triclinic C$_{10}$H$_{12}$P$_2$O$_4$ [P-1, No. 2], at 2 GPa
functional: r2SCAN meta-GGA
calculated band gap E$_g$: 3.65 eV

tetragonal AgNb$_8$ [I4/mmm, No. 139]
functional: r2SCAN meta-GGA
volume per atom: 18.0 Å³/atom

trigonal NiCo$_2$RuGe$_2$ [P3m1, No. 156]
functional: DFT-LDA
formation energy per atom: -0.16 eV atom⁻¹

cubic SnRu$_2$Zr [Fm-3m, No. 225]
functional: r2SCAN meta-GGA
formation energy per atom: -0.66 eV atom⁻¹